At the r2SCAN on HSE06 geometries level, an oxygen–oxygen defect pair (O_C–O_C) in 4H-silicon carbide (4H, charge state +1, S = 1/2, hh configuration on the C sublattice, approx. C1 symmetry) (remark: this charge is never the stable one) shows a total net spin on carbon atoms of 0.23 electrons, a total net spin on oxygen atoms of 0.08 electrons and a total net spin on silicon atoms of 0.69 electrons.